Computed values

Formula; Symmetry; Functional; Result
CaAu3Si2; C2/m; DFT (r2SCAN); volume 19.3 Å³/atom
CaRhPt; Imma; DFT (r2SCAN); "nearest neighbours (Rh–Rh) 2.66 Å; nearest neighbours (Rh–Pt) 2.68 Å; nearest neighbours (Ca–Pt) 3.12 Å"
Rh2CuZn3; Cmmm; DFT (r2SCAN); "interband ε2 (0.5 eV) 29; interband ε2 (0.75 eV) 31; interband ε2 (1 eV) 31; interband ε2 (1.25 eV) 31; interband ε2 (1.5 eV) 26; interband ε2 (2 eV) 19"
Zr3NiIr2ZnGa2; Amm2; DFT (r2SCAN); "nearest neighbours (Ni–Ga) 2.46 Å; nearest neighbours (Ni–Zn) 2.52 Å; nearest neighbours (Ir–Ga) 2.70 Å; nearest neighbours (Zr–Ir) 2.76 Å"
Cu3BrCl3; P6_3/m; r2SCAN+U+rVV10; "nearest neighbours (Cu–Cl) 2.25 Å; nearest neighbours (Cu–Br) 2.40 Å"
Cs2BeO2; C2/m; DFT (r2SCAN); energy of formation -1.95 eV/atom
filled skutterudite CeFe4As12; -; DFT (r2SCAN); "field gradient Vzz (Ce) 0.00 ×10²¹ V/m²; field gradient Vzz (Fe) 2.68 ×10²¹ V/m²; field gradient's asymmetry (Fe) 0.00; field gradient Vzz (As) -14.9 ×10²¹ V/m²; field gradient's asymmetry (As) 0.38; quadrupole coupling size (As) 112 MHz"
TiCoCu; Cmcm; DFT (r2SCAN); "width of hyperbolic range 0.00 eV; mean interband ε2 from 800 to 2500 nm 45"
Ra2ZnPoO6; Fm-3m; DFT (r2SCAN); volume 14.9 Å³/atom
CaAg2GaAl; Imm2; DFT (r2SCAN); "mean Bader basin volume (Ca) 14.9 Å³; mean Bader basin volume (Ag) 25.0 Å³; mean Bader basin volume (Ga) 23.8 Å³; mean Bader basin volume (Al) 14.9 Å³"
CaRhF6; C2/m; DFT (r2SCAN); "hole mass (at 13° from the normal to the bc plane) 9.2 m_e; hole mass (along b) 21 m_e; hole mass (at 13° from c) 25 m_e"
Cs2HgNpBr6; Pmmn; r2SCAN+U; sizes of spin moments (with spin-orbit coupling, Np) 2.84 μB
BaSrSnO4; Cmcm; DFT (r2SCAN); "field gradient Vzz (Ba) -7.44 ×10²¹ V/m²; field gradient's asymmetry (Ba) 0.05; quadrupole coupling size (Ba) 42.4 MHz; highest NQR line (Ba) 21.2 MHz; field gradient Vzz (Sr) -4.45 ×10²¹ V/m²; field gradient's asymmetry (Sr) 0.03"
PtSbAs; P2_1/c; DFT (r2SCAN); "permittivity at 633 nm (ε1) 20; permittivity at 633 nm (ε2) 25"
CsGeSbBr6; P312; r2SCAN+rVV10; "energy above hull 67 meV/atom; cohesive energy 2.76 eV/atom; density 3.73 g/cm³; formation energy with spin-orbit coupling -0.912 eV/atom"
Sr2SiS4; P2_1/m; DFT (r2SCAN); "elastic constant (C11) 70.4 GPa; elastic constant (C12) 19.8 GPa; elastic constant (C13) 30.9 GPa; elastic constant (C22) 64.7 GPa; elastic constant (C23) 20.1 GPa; elastic constant (C33) 71.9 GPa"